the aqueous cleavage of the Si-Si bond of Si(OH)3-SiH3 (a cluster model of silicon) by water, 2 further explicit waters, in pure water, associative path / B3LYP-D4/C-PCM (remark: this method missed its lab check) / Gibbs free energy increase at 25 °C between the two points that define the ωB97M-V barrier 101.6 kJ mol⁻¹
aqueous WO2(OH)-OWO2OH + HCl reaction (W–O cleavage, WO3 cluster model), pathway with the new ligand coordinating to the metal first, 3 additional explicit waters, preformed etchant complex at 1 mol/L / B3LYP-D4/C-PCM (remark: this method missed its lab check; rough, as its top isn't a saddle; the metal has fewer neighbors than in many solids, so may react far more easily than its film; the metal may hold too few waters; ωB97M-V's barriers on metals are below measured ones; forms with a further bridge, which can be much lower, were left out) / Gibbs free energy increase at 25 °C between the two points that define the ωB97M-V barrier 39.6 kJ mol⁻¹
aqueous-phase reaction of H3PO4 with the cyclic silicon nitride cluster Si(OH)2NH(SiH2NH)2 that breaks the Si–N bond of Si(OH)2-NH, 3 additional explicit H₂O, etchant at 1 mol L⁻¹, associative reaction path / B3LYP-D4/C-PCM (remark: this method missed its lab check; ωB97M-V's Si-N barriers are far below those from measured etch rates) / Gibbs free energy increase at 25 °C between the two points that define the ωB97M-V barrier 29.8 kJ mol⁻¹
aqueous Si-O scission with OH⁻ as the etching species (Si(OH)F2-OSi(OH)3 cluster for SiO2), 3 additional explicit H₂O, etchant at 1 mol L⁻¹, associative reaction path / B3LYP-D4/C-PCM (remark: this method missed its lab check) / Gibbs free energy increase at 25 °C between the two points that define the ωB97M-V barrier 51.8 kJ mol⁻¹
hydrolytic Si–N scission by the acid H3O⁺(aq) in a Si(NH2)2(OH)-NH2 cluster representing silicon nitride, 3 additional explicit H₂O, etchant at 1 mol L⁻¹, associative reaction path / B3LYP-D4/C-PCM (remark: this method missed its lab check; ωB97M-V's Si-N barriers are far below those from measured etch rates) / Gibbs free energy increase at 25 °C between the two points that define the ωB97M-V barrier 21.2 kJ mol⁻¹
aqueous GeH2(OH)-SGeH3 + HBr reaction (Ge–S cleavage, GeS2 cluster model), direct mechanism with no adduct intermediate, 3 additional explicit waters, preformed etchant complex at 1 mol/L / B3LYP-D4/C-PCM (remark: this method missed its lab check) / Gibbs free energy increase at 25 °C between the two points that define the ωB97M-V barrier 71.6 kJ mol⁻¹
hydrolysis of the Ge–H bond in the germanium cluster model GeH(GeH3)2–H in aqueous solution, direct pathway with no adduct intermediate, in pure water, 2 extra water molecules treated explicitly / B3LYP-D4/C-PCM (remark: this method missed its lab check; ωB97M-V's barriers for Ge and SiGe are far above those from measured etch rates) / Gibbs free energy increase at 25 °C between the two points that define the ωB97M-V barrier 217.0 kJ mol⁻¹
aqueous Ge-O scission with HF2⁻ as the etching species (GeH2(SiH3)-OH cluster for SiGe), 3 additional explicit H₂O, etchant at 1 mol L⁻¹, associative reaction path / B3LYP-D4/C-PCM (remark: this method missed its lab check) / Gibbs free energy increase at 25 °C between the two points that define the ωB97M-V barrier 50.5 kJ mol⁻¹
Si-O acid hydrolysis step in PSG wet etching by aqueous H3O⁺ (cluster model Si(OH)3-OPO(OH)2), 3 additional explicit H₂O, etchant at 1 mol L⁻¹, associative reaction path / B3LYP-D4/C-PCM (remark: this method missed its lab check; probably too high, as the hydronium must stay beside the bond) / Gibbs free energy increase at 25 °C between the two points that define the ωB97M-V barrier 58.0 kJ mol⁻¹
the aqueous cleavage of the In-O bond of In(OH)2(H2O)-OSn(OH)3 (a cluster model of an oxide of In, Ga, Zn or Sn, such as IGZO or ITO) by F⁻, 3 further explicit waters, etchant at 1 mol/L, a path on which the metal first binds the new group / B3LYP-D4/C-PCM (remark: this method missed its lab check; the metal has fewer neighbors than in many solids, so may react far more easily than its film; the metal may hold too few waters; ωB97M-V's barriers on metals are below measured ones; forms with a further bridge, which can be much lower, were left out) / Gibbs free energy increase at 25 °C between the two points that define the ωB97M-V barrier 34.0 kJ mol⁻¹
aqueous cleavage of the Si-O bond of Si(OH)-O at a corner of the cage Si4O6, whose other corners bear H (a cluster model of SiO2) by acid hydrolysis with H3O⁺, 3 additional explicit H₂O, etchant at 1 mol L⁻¹, associative reaction path / B3LYP-D4/C-PCM (remark: this method missed its lab check; probably too high, as the hydronium must stay beside the bond) / Gibbs free energy increase at 25 °C between the two points that define the ωB97M-V barrier 60.4 kJ mol⁻¹
wet chemical oxidation of the Ge-Si bond in SiGe (cluster model Ge(SiH3)3-SiH3) by HO2⁻ in water, 3 more waters included explicitly, 1 mol dm⁻³ etchant, oxidation proceeds stepwise / B3LYP-D4/C-PCM (remark: this method missed its lab check; the vibrations don't confirm a saddle; a lower path may exist; ωB97M-V's barriers for Ge and SiGe are far above those from measured etch rates) / Gibbs free energy increase at 25 °C between the two points that define the ωB97M-V barrier 42.4 kJ mol⁻¹
hydrolytic Si–O cleavage facilitated by aqueous H2PO4⁻ in a Si(OH)F2-OSiH3 cluster representing SiO2, 3 additional explicit H₂O, etchant at 1 mol L⁻¹, associative reaction path / B3LYP-D4/C-PCM (remark: this method missed its lab check) / Gibbs free energy increase at 25 °C between the two points that define the ωB97M-V barrier 32.5 kJ mol⁻¹
the aqueous cleavage of the Si-Si bond of SiH(SiH3)2-SiH3 (a cluster model of silicon) by H3PO4, 3 further explicit waters, etchant at 1 mol/L, direct path with no adduct / B3LYP-D4/C-PCM (remark: this method missed its lab check) / Gibbs free energy increase at 25 °C between the two points that define the ωB97M-V barrier 159.9 kJ mol⁻¹
aqueous-phase water attack that cleaves the Si-C bond of a low-k carbon-doped oxide model (the Si(OSiH3)2(OH)-CH3 cluster), associative mechanism, in pure water, 3 extra water molecules treated explicitly / B3LYP-D4/C-PCM (remark: this method missed its lab check) / Gibbs free energy increase at 25 °C between the two points that define the ωB97M-V barrier 221.3 kJ mol⁻¹
aqueous cleavage of the Si-H bond of Si(OSiH3)3-H (a cluster model of silicon's native oxide) by water (helped by HF), 3 additional explicit H₂O, etchant at 1 mol L⁻¹, associative reaction path / B3LYP-D4/C-PCM (remark: this method missed its lab check) / Gibbs free energy increase at 25 °C between the two points that define the ωB97M-V barrier 130.7 kJ mol⁻¹
aqueous cleavage of the Si-O bond of Si(OH)3-OGe(OH)3 (a cluster model of SiGe's oxide) by water (helped by H3PO4), 3 additional explicit H₂O, etchant at 1 mol L⁻¹, associative reaction path / B3LYP-D4/C-PCM (remark: this method missed its lab check) / Gibbs free energy increase at 25 °C between the two points that define the ωB97M-V barrier 71.3 kJ mol⁻¹
the aqueous cleavage of the In-O bond of In(OH)F(H2O)-OIn(OH)2(H2O) (a cluster model of In2O3) by HF, 3 further explicit waters, etchant at 1 mol/L, a path on which the metal first binds the new group / B3LYP-D4/C-PCM (remark: this method missed its lab check; the metal has fewer neighbors than in many solids, so may react far more easily than its film; the metal may hold too few waters; ωB97M-V's barriers on metals are below measured ones; forms with a further bridge, which can be much lower, were left out) / Gibbs free energy increase at 25 °C between the two points that define the ωB97M-V barrier 40.7 kJ mol⁻¹
H3PO4 attack in water that cleaves the Si–N bond at the SiH-NH corner of a Si4(NH)6 cage (a model of silicon nitride with the other corners H-capped), 3 extra explicit H2O, [etchant] = 1 M, direct route, no adduct / B3LYP-D4/C-PCM (remark: this method missed its lab check; ωB97M-V's Si-N barriers are far below those from measured etch rates) / Gibbs free energy increase at 25 °C between the two points that define the ωB97M-V barrier 19.8 kJ mol⁻¹
Si–N bond cleavage in Si(NH2)3-N(SiH3)2 (a silicon nitride cluster model) by OH⁻ with N(CH3)4⁺ in aqueous solution, 3 additional explicit water molecules, 1 M preassociated etchant, associative pathway / B3LYP-D4/C-PCM (remark: this method missed its lab check; ωB97M-V's Si-N barriers are far below those from measured etch rates) / Gibbs free energy increase at 25 °C between the two points that define the ωB97M-V barrier 72.7 kJ mol⁻¹
water-induced Ga–As bond scission in aqueous Ga(OH)2(H2O)-AsH2 (a molecular model of GaAs), hydrolytic cleavage in neat water with 6 additional explicit waters / B3LYP-D4/C-PCM (remark: this method missed its lab check; the metal has fewer neighbors than in many solids, so may react far more easily than its film; the metal may hold too few waters; ωB97M-V's barriers on metals are below measured ones) / Gibbs free energy increase at 25 °C between the two points that define the ωB97M-V barrier 71.3 kJ mol⁻¹
aqueous cleavage of the Si-O bond of Si(OH)2-O in the ring Si(OH)2O(Si(OH)2O) (a cluster model of strained SiO2) by HF, 3 additional explicit H₂O, etchant at 1 mol L⁻¹, associative reaction path / B3LYP-D4/C-PCM (remark: this method missed its lab check) / Gibbs free energy increase at 25 °C between the two points that define the ωB97M-V barrier 19.7 kJ mol⁻¹
aqueous-phase reaction of HF, aided by H3O⁺, with the silicon nitride model compound Si(NH2)3-NHSi(NH2)3 to break the Si–N bond, 3 additional explicit water molecules, 1 M preassociated etchant, associative pathway / B3LYP-D4/C-PCM (remark: this method missed its lab check; probably overstates the barrier, as another protonated group would leave first; ωB97M-V's Si-N barriers are far below those from measured etch rates) / Gibbs free energy increase at 25 °C between the two points that define the ωB97M-V barrier 51.6 kJ mol⁻¹
the aqueous oxidation of the Ge-H bond of GeH(GeH3)F-H (a cluster model of germanium) by H2O2, 3 further explicit waters, etchant at 1 mol/L, multistep oxidation / B3LYP-D4/C-PCM (remark: this method missed its lab check; ωB97M-V's barriers for Ge and SiGe are far above those from measured etch rates) / Gibbs free energy increase at 25 °C between the two points that define the ωB97M-V barrier 131.2 kJ mol⁻¹